crystal  symmetry  system  theory  remark  energy of formation [eV]
LaNi6Si4  P-6m2  neutral H interstitial, 33-atom cell, from the pure elements  LDA  doubtful: it includes the strain energy of another functional's geometry  0.13
NbMoCo4  R-3m  neutral Co vacancy (site 1 of 3), 36-atom cell, from the pure elements  GGA-PBEsol  -  1.83
monoclinic AuPd5  C2/m  neutral carbon interstitial, Au-rich case, periodic cell with 36 atoms  SG4  doubtful: it includes the strain energy of another functional's geometry  0.49
tetragonal Co2InSc  P4/mmm  neutral indium vacancy, 32-atom supercell, elemental reference states  r²SCAN  -  3.56